Calculated properties

r2SCAN run on TiPdPb(100) slab (P-4) finished: surface formation energy = 1.28 J/m2
r2SCAN run on AlGeF5(100) slab (P212121) finished: surface formation energy = 0.11 J/m2
r2SCAN run on ThOsSb3(100) slab (Pbcm) finished: surface formation energy = 0.97 J/m2
r2SCAN run on CuB6Se2(010) slab (Aea2) finished: surface formation energy = 0.07 J/m2
r2SCAN+rVV10 run on Nb5AlSb2(110) slab (I4/mcm) finished: surface formation energy = 1.97 J/m2
r2SCAN run on RuTeSe(110) slab (Pmn21) finished: surface formation energy = 0.78 J/m2
r2SCAN run on Pt2In2As(0001) slab (P3m1) finished: surface formation energy = 0.49 J/m2
r2SCAN+rVV10 run on In3Al2BiSb4(0001) slab (R3m) (remark: may be polar) finished: surface formation energy = 0.65 J/m2
r2SCAN run on Bi2Ge2O7(10-2) slab (P21/c) finished: surface formation energy = 0.33 J/m2
r2SCAN run on Ga4SnSb3 (I-42m), (111) surface finished: surface formation energy = 0.62 J/m2
r2SCAN+rVV10 run on Zn3Te2Se(33-1) slab (Cc) finished: surface formation energy = 0.47 J/m2
r2SCAN+rVV10 run on Be3TeSe2(010) slab (Cmc21) finished: surface formation energy = 0.59 J/m2
r2SCAN run on Ta5W4B2(101) slab (P4/mbm) finished: surface formation energy = 3.39 J/m2
r2SCAN run on ZrSnTe3 (Fddd), (111) surface finished: surface formation energy = 0.17 J/m2
PBEsol run on molybdenum diboride(10-17) slab (R-3m) finished: surface formation energy = 2.09 J/m2
r2SCAN run on CoBO3(0001) slab (P-31c), NSP calculation (remark: may be polar) finished: surface formation energy = 1.94 J/m2